r2SCAN+rVV10 with HSE06 band edges run on rhombohedral ZnCO3(10-14) on top of rhombohedral InBO3(10-14) finished: Ev(ZnCO3) - Ev(InBO3) = 0.186 eV, Ec(ZnCO3) - Ec(InBO3) = 1.27 eV
DFT-r2SCAN run on MoSi2/CdSe(000-1) contact finished: interfacial energy = 1.67 J/m2
r2SCAN+rVV10 with HSE06 band edges run on rhombohedral KNdS2(0001) on top of InSe(0001) (P6_3/mmc) (remark: 4f levels left out) finished: Ev(KNdS2) - Ev(InSe) = 1.20 eV, Ec(KNdS2) - Ec(InSe) = 3.15 eV
r2SCAN+rVV10 run on Fddd TiGe2(010) on F-43m BP(110) finished: shortest distance across the interface = 2.09 Å, interface dipole = -0.636 eV
r2SCAN+rVV10 with HSE06 band edges run on Fm-3m LiF(100) on Pm-3m CsPbCl3(100) finished: Ev(LiF) - Ev(CsPbCl3) = -4.46 eV, Ec(LiF) - Ec(CsPbCl3) = 5.83 eV
r2SCAN+rVV10 run on tetragonal CaO2(001)/tetragonal CuInSe2(110) interface finished: work of separation per unit area = 0.321 J/m2, shortest distance across the interface = 2.20 Å, interface dipole = -0.860 eV
HSE06 + spin-orbit coupling run on Zn0.625Cd0.375Se/Cd0.125Mg0.875S0.875Se0.125 interface grown on Zn0.75Cd0.25Se(001) finished: Ec(Cd0.125Mg0.875S0.875Se0.125) - Ec(Zn0.625Cd0.375Se) = 0.717 eV, Ev(Zn0.625Cd0.375Se) - Ev(Cd0.125Mg0.875S0.875Se0.125) = 1.24 eV, computed band gap of Zn0.625Cd0.375Se = 1.84 eV, computed band gap of Cd0.125Mg0.875S0.875Se0.125 = 3.80 eV
r2SCAN+rVV10 run on Pm-3m LaZn(111) on P63mc AlN(0001)A, fit 2 (remark: this method failed a lab check: work of separation) finished: work of separation per unit area = 3.00 J/m2
r2SCAN+rVV10 run on monoclinic Ga2O3(100)/rhombohedral CuGaO2(01-12) interface finished: work of separation per unit area = 1.67 J/m2, shortest distance across the interface = 1.95 Å, interface dipole = -0.307 eV
DFT-r2SCAN run on Au3Hf on amorphous Al2O3 (remark: a learned potential made the glass; this method failed a lab check: effective work function on HfO₂) finished: eWF = 4.36 eV
r2SCAN+rVV10 run on tetragonal InGaAs2(100) [zincblende (110)]/hexagonal InN(11-20) interface finished: work of separation per unit area = 1.02 J/m2, shortest distance across the interface = 1.98 Å, interface dipole = 0.136 eV
r2SCAN+rVV10 run on Pnma Tl2BeF4(001) on I-42d CuBS2(103) finished: work of separation per unit area = 0.422 J/m2, shortest distance across the interface = 2.06 Å, interface dipole = -0.990 eV